First-principles data

The (10-1) face of Cu6ZnAl3 (P2_1/m) (slab: large) was studied in BEEF-vdW, on RPBE's structures, where its adsorption energy of S by BEEF-vdW equals -1.47 eV. The (10-10) face of Ru2IrO6 (P321) (slab: large) was studied in BEEF-vdW, on RPBE's structures, where its adsorption energy of S by BEEF-vdW equals -0.33 eV. Within BEEF-vdW, on RPBE's structures, the (001) face of 2H Cu3Al martensite is found to have an adsorption energy of S by BEEF-vdW of -1.21 eV.